Simulation summary

Calculations on the initial uptake of (2,4-dimethylpentadienyl)(ethylcyclopentadienyl)ruthenium after the inhibitor aniline (100 Pa; a layer with a one-molecule gap in each cell wherever it stays) on pristine TiN(100) against an amorphous SiO$_2$ surface carrying 4.1 OH groups per nm² (precursor at 10 Pa) with transition-state theory on r2SCAN+rVV10 (no better than guessing on published processes) (remark: this method missed its lab check on sticking probabilities; first steps on ideal surfaces, not a film's selectivity; one patch of a glass that a learned potential made; the limits are for a further step that takes 1 s or no time; the slab has a lower form; this approach missed its lab check on selectivity; uptake on SiO2 is rough; uptake on TiN(100) is rough) yield a lower limit of log10(uptake rate on TiN(100) / uptake rate on SiO$_2$) at 150 °C of -48.5 and an upper limit of the common logarithm of the ratio of the uptake rate on the (100) surface of TiN to that on SiO$_2$ at 150 °C of -40.7.